{"compound": "Sc4Ru7Ge6", "space_group": "Im-3m, no. 229", "system": "r2SCAN-optimized geometry", "method": "PBEsol", "average carrier speed at the Fermi level [×10⁵ m/s]": 2.29}
{"compound": "Sc3RuC4", "space_group": "Immm, no. 71", "system": "crystal structure from r²SCAN, cell edges a, b, c in order of increasing length", "method": "r2SCAN", "remark": "the lattice has imaginary phonons at 295 K in one or more functionals", "average carrier speed at the Fermi level [×10⁵ m/s]": 3.89}
{"compound": "Ta2V3Si", "space_group": "P63/mmc", "system": "r2SCAN structure", "method": "r2SCAN + spin-orbit coupling", "average carrier speed at the Fermi level [×10⁵ m/s]": 2.69}
{"compound": "AuGa2", "space_group": "Fm-3m, no. 225", "system": "r2SCAN-optimized geometry", "method": "PBEsol", "average carrier speed at the Fermi level [×10⁵ m/s]": 12.1}
{"compound": "YMgAg", "space_group": "P-62m, no. 189", "system": "r2SCAN-optimized geometry", "method": "r2SCAN + spin-orbit coupling", "average carrier speed at the Fermi level [×10⁵ m/s]": 4.46}
{"compound": "La3Pd4Ge4", "space_group": "Immm, no. 71", "system": "crystal structure from r²SCAN, cell edges a, b, c in order of increasing length", "method": "r2SCAN + spin-orbit coupling", "average carrier speed at the Fermi level [×10⁵ m/s]": 4.15}
{"compound": "CaNi4Sn2", "space_group": "I4/mcm, no. 140", "system": "r2SCAN-optimized geometry", "method": "r2SCAN", "average carrier speed at the Fermi level [×10⁵ m/s]": 3.90}
{"compound": "Zr6CuBi2", "space_group": "P-62m, no. 189", "system": "r2SCAN-optimized geometry", "method": "r2SCAN + spin-orbit coupling", "average carrier speed at the Fermi level [×10⁵ m/s]": 2.99}
{"compound": "tetragonal LaC2", "system": "r2SCAN-optimized geometry", "method": "r2SCAN", "average carrier speed at the Fermi level [×10⁵ m/s]": 8.50}
{"compound": "ZrMoGe", "space_group": "Pnma, no. 62", "system": "r2SCAN-optimized geometry with lattice parameters b < a < c", "method": "r2SCAN", "average carrier speed at the Fermi level [×10⁵ m/s]": 4.16}
{"compound": "LaOs2Si2", "space_group": "I4/mmm", "system": "r2SCAN structure", "method": "HSE06", "average carrier speed at the Fermi level [×10⁵ m/s]": 6.97}
{"compound": "LuNi4P2", "space_group": "P42/mnm, no. 136", "system": "r2SCAN-optimized geometry", "method": "PBEsol", "average carrier speed at the Fermi level [×10⁵ m/s]": 2.54}
{"compound": "monoclinic CoGe", "space_group": "C2/m", "system": "r2SCAN structure, axes b < c < a", "method": "r2SCAN + spin-orbit coupling", "average carrier speed at the Fermi level [×10⁵ m/s]": 4.77}
{"compound": "ZrNi4Zn", "space_group": "F-43m, no. 216", "system": "r2SCAN-optimized geometry", "method": "r2SCAN", "average carrier speed at the Fermi level [×10⁵ m/s]": 2.89}
{"compound": "Al3Ni", "space_group": "Pnma, no. 62", "system": "r2SCAN-optimized geometry with lattice parameters c < a < b", "method": "r2SCAN", "average carrier speed at the Fermi level [×10⁵ m/s]": 7.57}
{"compound": "HfRhGe", "space_group": "P-62m, no. 189", "system": "r2SCAN-optimized geometry", "method": "PBEsol", "average carrier speed at the Fermi level [×10⁵ m/s]": 2.90}